{"compound": "Cu2ZnSiTe2Se2", "space_group": "Fmm2", "system": "at 8 GPa", "method": "optPBE-vdW", "V/N [Å3/atom]": 22.3}